First-principles data

crystal; symmetry; system; experiment; theory; E_form [eV per atom]
Pt₂SrGe; No. 166; -; -; r²SCAN; -0.77
Cu₄MgCa; No. 216; -; -; r²SCAN; -0.12
ZnCd₂S₃; No. 36; -; -; HSE06; -0.84
antiperovskite SnY₃C; -; -; -; r2SCAN+rVV10; -0.81
IrLaSi; No. 109; -; -; r²SCAN; -1.03
K2Zn2O(SO4)2; I4; -; -; r2SCAN+rVV10; -1.79
CaNiAsH2; Immm; -; -; r²SCAN; -0.53
BaSrPd; R3; no spin; -; r2SCAN+rVV10; -0.40
herzenbergite (tin monosulfide); -; -; formation enthalpy = -100 kJ/mol (298 K); r²SCAN; -0.48
ordered In₀.₅Ga₀.₅S; No. 140; -; -; rev-vdW-DF2; -0.62
AlTh₃N; No. 63; -; -; r²SCAN; -0.75
KAsP2O8; P-3; -; -; r²SCAN; -2.05
TlLiI; No. 129; -; -; r²SCAN; -0.84
AuK₃Te₂; No. 15; -; -; r2SCAN+rVV10; -0.93
PdBaLi₆; No. 71; -; -; r²SCAN; -0.10
TaTiScO₆; No. 12; -; -; PBEsol; -3.19